amorphous In-Ga-O with In:Ga = 1:1, In atom (bonded to 6 O; 3.00 Å from the defect) at an O vacancy holding one H (charge -1; as H on metal; the missing O was bonded to 1 In and 2 Ga; nearest metals Ga at 1.6 Å, Ga at 1.6 Å, In at 2.3 Å, In at 3.4 Å and Ga at 3.6 Å) by r²SCAN (remark: not checked against measurements; a learned potential made the glass; metals trap two of the electrons, and in HSE06 such forms are almost never as stable as charge +1; without the cell's charged background, about 0.2 eV higher per unit of positive charge; with the core hole its sign may differ) => initial-state In 1s binding-energy shift (relative to its element's mean in the defect-free film) -0.38 eV, initial-state In 1s binding-energy shift (relative to the same atom without the defect) -0.07 eV
amorphous In-Zn-O with In:Zn = 5:1, In atom (neighbours O at 2.07, 2.11, 2.12, 2.12 and 2.17 Å; nearest metal In at 3.17 Å; 1.98 Å from the defect) at an O vacancy (charge +2; the missing O was bonded to 4 In; nearest metals In at 2.0 Å, In at 2.5 Å, In at 2.9 Å, In at 3.0 Å and Zn at 3.2 Å) by r²SCAN (remark: not checked against measurements; a learned potential made the glass; includes a lasting rearrangement of the glass; without the cell's charged background, about 0.2 eV higher per unit of positive charge; with the core hole its sign may differ) => initial-state In 1s binding-energy shift (relative to its element's mean in the defect-free film) 0.08 eV, initial-state In 1s binding-energy shift (relative to the same atom without the defect) 0.48 eV
amorphous form of In$_2$O$_3$, In atom (bonded to 6 O; 2.73 Å from the defect) at interstitial H (charge -1; as a hydroxyl; nearest metals In at 2.5 Å, In at 2.6 Å, In at 2.7 Å, In at 2.9 Å and In at 3.0 Å) by r²SCAN (remark: not checked against measurements; a learned potential made the glass; it may ionize in a larger cell; metals trap two of the electrons, and in HSE06 such forms are almost never as stable as charge +1; without the cell's charged background, about 0.2 eV higher per unit of positive charge; with the core hole its sign may differ) => initial-state In 1s binding-energy shift (relative to its element's mean in the defect-free film) -0.47 eV, initial-state In 1s binding-energy shift (relative to the same atom without the defect) -0.10 eV
amorphous indium gallium zinc oxide with an atomic ratio of In:Ga:Zn = 10:1:1, In atom (bonded to 5 O; 2.49 Å from the defect) at an O vacancy holding one H (charge +1; as H on metal; the missing O was bonded to 4 In; nearest metals In at 2.0 Å, In at 2.5 Å, In at 2.6 Å, In at 3.4 Å and In at 4.2 Å) by r²SCAN (remark: not checked against measurements; a learned potential made the glass; without the cell's charged background, about 0.2 eV higher per unit of positive charge; with the core hole its sign may differ) => initial-state In 1s binding-energy shift (relative to its element's mean in the defect-free film) 0.44 eV, initial-state In 1s binding-energy shift (relative to the same atom without the defect) 0.01 eV